First-principles data

* HgGaI4 (space group P-1, no. 2): PET-MAD-S 1.6+D3(BJ) (machine-learned potential) volume 38 Å³ per atom